Simulation summary

Calculations on Ni$_{i}$ in zinc-blende boron arsenide (neutral) with HSE06 yield an on-site force constant of Ni (in any direction) of 3.4 eV/Å².
Calculations on Ni$_{i}$ in w-aluminum nitride (charge +2, 2 unpaired electrons) with GGA-PBEsol yield an on-site force constant of Ni (softest direction) of 11.6 eV/Å², an on-site force constant of Ni (intermediate direction) of 19.0 eV/Å² and an on-site force constant of Ni (stiffest direction) of 19.0 eV/Å².
With r²SCAN, we obtain for Ni$_{Ga}$ in monoclinic gallium oxide (octahedral Ga site, charge -1, 2 unpaired electrons) an on-site force constant of Ni (softest direction) of 11.0 eV/Å², an on-site force constant of Ni (intermediate direction) of 15.2 eV/Å² and an on-site force constant of Ni (stiffest direction) of 15.9 eV/Å².
With r²SCAN, we obtain for Ni$_{Si}$ in 3C-silicon carbide (charge -1, 3 unpaired electrons) an on-site force constant of Ni (in any direction) of 14.7 eV/Å².